When Ga replacing Hf near the interface of an amorphous HfO₂ layer on amorphous In₃GaZn₂O₈ (layer: amorphous HfO₂, distance from interface 1: 5.8 Å, bonded atoms: 6 O) is calculated with DFT-HSE06 (remark: one site in one model; involves a charge at which the stack's own anions bond to each other; this method missed its lab check), the trap energy ET − EV for the +1/-1 transition, with respect to the a-In₃GaZn₂O₈ valence band is 0.89 eV, the trap level (+1/-1) below EC of a-In₃GaZn₂O₈ is 1.37 eV, the trap energy ET − EV for the +1/-1 transition, with respect to the a-HfO₂ valence band is 1.36 eV and the trap level (+1/-1) below EC of a-HfO₂ is 4.19 eV.